DFT results

Zr2AgIn (Cmmm); HSE03; electronic DOS in a window of about ±0.4 eV centered on the Fermi energy 0.696 states/eV per atom
La4Ru4SiGe3 (I4mm); PBEsol; electronic DOS in a window of about ±0.4 eV centered on the Fermi energy 0.706 states/eV per atom; modulus of rigidity (Hill average) 38.92 GPa; modulus of elasticity (Hill average) 100.4 GPa; ω_max(Γ) of the simulation cell 346.9 cm-1; mixing energy relative to LaRuGe and LaRuSi in the P4/nmm structure 0.191 meV atom⁻¹; Hill-averaged Poisson ratio 0.289
Co2Ir3 (I4/mmm); r2SCAN; electronic DOS in a window of about ±0.4 eV centered on the Fermi energy 1.125 states/eV per atom; spin polarization near the Fermi level -14.17 %; highest spin magnetic moment among all atomic sites 1.921 μ_B
Ir6Ti4LaCa (I4/mmm); r2SCAN; electronic DOS in a window of about ±0.4 eV centered on the Fermi energy 0.501 states/eV per atom; ω_max(Γ) of the simulation cell 333.0 cm-1; mixing energy relative to CaTi2Ir3 and LaTi2Ir3 in the P4/mmm structure 5.390 meV atom⁻¹
AgCu3Ba2 (Cm); optB88-vdW; electronic DOS in a window of about ±0.4 eV centered on the Fermi energy 0.436 states/eV per atom
TaMoCN (P31m); HSE06; electronic DOS in a window of about ±0.4 eV centered on the Fermi energy 0.124 states/eV per atom
Sc6AsP2Se3 (C2/m); r2SCAN; electronic DOS in a window of about ±0.4 eV centered on the Fermi energy 0.395 states/eV per atom; ω_max(Γ) of the simulation cell 304.5 cm-1; mixing energy relative to Sc2AsSe and Sc2PSe in the P4/mmm structure -1.043 meV atom⁻¹
1T-palladium diselenide; rVV10; electronic DOS in a window of about ±0.4 eV centered on the Fermi energy 0.433 states/eV per atom
In3Ga3As4Bi2 (P3m1); r2SCAN; electronic DOS in a window of about ±0.4 eV centered on the Fermi energy 0.092 states/eV per atom
Sn3NbS8 (P-3m1); r²SCAN+D3(BJ); electronic DOS in a window of about ±0.4 eV centered on the Fermi energy 0.287 states/eV per atom; ω_max(Γ) of the simulation cell 342.2 cm-1
CdAg2Se4 (I4_1/a), at 4 GPa; r²SCAN+rVV10 (remark: doubtful: the cell's symmetry or starting geometry may have kept it from a lower structure); electronic DOS in a window of about ±0.4 eV centered on the Fermi energy 0.317 states/eV per atom
Cu4CdCaO6 (Pmm2), (100)-plane biaxial strain: +1.5%; HSE12s; electronic DOS in a window of about ±0.4 eV centered on the Fermi energy 0.210 states/eV per atom; elastic strain energy 1.987 meV atom⁻¹; direction-averaged in-plane stress σip (positive for tension) 1.750 GPa